With a dielectric-dependent hybrid + SOC, we obtain for NaTa0.25Nb0.75O3/SrTiO3 on NaTa0.25Nb0.75O3(001) (remark: this method failed a lab check: barrier for electrons) a conduction band offset ΔE$_{c}$ (positive if lower in NaTa$_{0.25}$Nb$_{0.75}$O$_{3}$) of 0.289 eV.

Calculations on a rhombohedral Pt$_{2}$Te$_{3}$(0001)/hexagonal MoSe$_{2}$(0001) stack with r2SCAN+rVV10 yield a minimum interfacial distance of 3.69 Å and an interface dipole of -0.0750 eV.

Calculations on 1L-MgCl$_{2}$/1L-HgI$_{2}$ with r2SCAN+rVV10 with HSE06 band edges (remark: this method failed a lab check: barrier for holes) yield a valence band offset ΔE$_{v}$ (positive if lower in MgCl$_{2}$) of 2.73 eV.

Calculations on an orthorhombic LiC(101)/cubic BaO(100) stack with r2SCAN+rVV10 yield a W$_{sep}$ of 0.895 J/m2, a minimum interfacial distance of 1.95 Å and an interface dipole of 1.03 eV.

Calculations on the cubic CaTe(100)/A-type Nd$_{2}$O$_{3}$(0001) interface with r2SCAN+rVV10 with HSE06 band edges (remark: 4f levels left out) yield a valence band offset ΔE$_{v}$ (positive if lower in Nd$_{2}$O$_{3}$) of 2.26 eV and a conduction band offset ΔE$_{c}$ (positive if lower in Nd$_{2}$O$_{3}$) of -0.984 eV.

With r2SCAN+rVV10, we obtain for a hexagonal MgTe(10$\bar{1}$0)/rhombohedral CaPdF$_{6}$(11$\bar{2}$0) stack, lattice match 3 a W$_{sep}$ of 3.59 J/m2, a minimum interfacial distance of 1.83 Å and an interface dipole of -1.49 eV.

With r2SCAN+rVV10, we obtain for an orthorhombic SrHfO$_{3}$(001)/cubic Ge(110) stack, lattice match 2 a W$_{sep}$ of 1.33 J/m2, a minimum interfacial distance of 1.91 Å and an interface dipole of -1.78 eV.

With HSE06 + SOC, we obtain for the ZnSe$_{0.6875}$Te$_{0.3125}$/Cd$_{0.6875}$Mg$_{0.3125}$S$_{0.9375}$Se$_{0.0625}$ heterojunction grown on ZnSe(001) a conduction band offset ΔE$_{c}$ (positive if lower in ZnSe$_{0.6875}$Te$_{0.3125}$) of -0.547 eV, a valence band offset ΔE$_{v}$ (positive if lower in Cd$_{0.6875}$Mg$_{0.3125}$S$_{0.9375}$Se$_{0.0625}$) of 1.29 eV, a calculated band gap of ZnSe$_{0.6875}$Te$_{0.3125}$ of 1.83 eV and a calculated band gap of Cd$_{0.6875}$Mg$_{0.3125}$S$_{0.9375}$Se$_{0.0625}$ of 2.58 eV.

Calculations on La$_{2}$Rh [R$\bar{3}$m] with r²SCAN (remark: the magnetic order is undecided) yield a highest magnetic moment on any atom of 0.04 μ_B, a saturation magnetization of 0.05 T and an absolute DOS spin polarization at E$_{F}$ of 2 %.

With r2SCAN+rVV10 with HSE06 band edges, we obtain for the chalcopyrite MgGeP$_{2}$(001)/tetragonal InGaP$_{2}$(001) [zincblende (100)] interface a valence band offset ΔE$_{v}$ (positive if lower in InGaP$_{2}$) of -0.176 eV and a conduction band offset ΔE$_{c}$ (positive if lower in InGaP$_{2}$) of 0.129 eV.

Calculations on a cubic MgPd(110)/fcc Cu(111) stack, lattice match 3 with r2SCAN+rVV10 yield a W$_{sep}$ of 2.87 J/m2, a minimum interfacial distance of 2.58 Å and a Φ(MgPd) − Φ(Cu) of -0.737 eV.

With r2SCAN+rVV10, we obtain for a TaN(10$\bar{1}$0) (P$\bar{6}$m2)/cubic SrTe(100) stack a minimum interfacial distance of 3.06 Å and an interface dipole of 1.01 eV.

Calculations on the ScSi/SiGe(100) interface with r²SCAN yield an interface energy of 1.16 J/m2.

Calculations on the cubic BAs(110)/trirutile MgSb$_{2}$O$_{6}$(001) interface, lattice match 2 with r2SCAN+rVV10 with HSE06 band edges yield a valence band offset ΔE$_{v}$ (positive if lower in MgSb$_{2}$O$_{6}$) of 2.73 eV and a conduction band offset ΔE$_{c}$ (positive if lower in MgSb$_{2}$O$_{6}$) of 1.22 eV.

Calculations on B2 TiTc(110)/tetragonal BaTiO$_{3}$(100) with r2SCAN+rVV10 with HSE06 band edges (remark: this method failed a lab check: a barrier's change between two metals on one substrate) yield an n-type Schottky barrier of 0.119 eV and a p-type Schottky barrier of 3.17 eV.

With r²SCAN, we obtain for MnAl$_{3}$ [Pnma] a theoretical density of 3.88 g cm⁻³, an energy relative to competing phases of 88 meV per atom, a cohesive energy E$_{c}$ of 3.64 eV/atom and a density of states at the Fermi level of 0.40 per eV per atom. Experimentally, MnAl3 (phase not stated) has a density of 3.896 g/cm³ (X-ray).